We ran DD-r2SCAN on W on Hf's site next to a vacancy of O in monoclinic HfO2 (P21/c) (on the O site with 3 Hf neighbours at a mean 2.08 Å, net spin 2 μB at charge +2 and 1 μB at charge +1, in a metastable form at charge +2 and +1) (remark: the host also self-traps holes; such values missed their lab check) and found that its vertical emission energy if radiative (hole capture at charge +1) is 2.90 eV and its vertical photoionization energy (hole release from charge +2) is 4.86 eV.